| Formula | Symmetry | Theory | Formation energy from the elements [eV/atom] |
|---|---|---|---|
| tetragonal Ni15NbSb4 | P4/mmm | r²SCAN | -0.12 |
| cubic MgCa | Pm-3m | r²SCAN | -0.08 |